First-principles data

(001) monoclinic LaSr₂SbO₆ surface in P2₁/c, O termination above O and LaSb, from the bulk band edges by DFT-HSE06 => ionization energy 6.09 eV